First-principles data

We ran ωB97X-D3(BJ) on gaseous Ge(dmae)2 (name: bis(2-dimethylaminoethoxo)germanium) and found that its ZPE is 7.950 eV.